Nb3Mo4 (No. 166) by PET-OMAD-S (machine-learned potential) → elastic constant C44 92.38 GPa, Poisson's ratio (Hill average) 0.344, longitudinal speed of sound in a polycrystal 5.643 km/s, transverse speed of sound in a polycrystal 2.752 km/s, elastic Debye temperature 363.9 K